Calculated properties

WC [Fm-3m] | r²SCAN | density 15.64 g/cm³ | cohesive energy 7.48 eV/atom | states at Fermi level 0.498 per eV per atom; vs experiment: WC (hexagonal, P-6m2): cohesive energy = 8.31 eV per atom (atomization energy from thermochemical data at 298 K); WC (α, hexagonal, P-6m2): density = 15.7 g/cm³ (293 K)
Cu3TiO4 [C2/m] | r²SCAN | density 5.30 g/cm³ | cohesive energy 5.06 eV/atom